First-principles data

r2SCAN+rVV10 predicts that the reaction O-Si(OEt)3* + H2O → O-Si(OH)(OEt)2* + EtOH (co-reactant's ligand exchange; following O-H* + Si(OEt)4 → O-Si(OEt)3* + EtOH; the grafted Si is bonded to one O of the surface) on α-cristobalite SiO2(101) surface with a single-silanol density of 4.9 nm⁻² (1.63 nm² cell) has a formed Si-O bond length in the final state (FS) of 1.63 Å and a formed H-O bond length in the final state (FS) of 0.97 Å.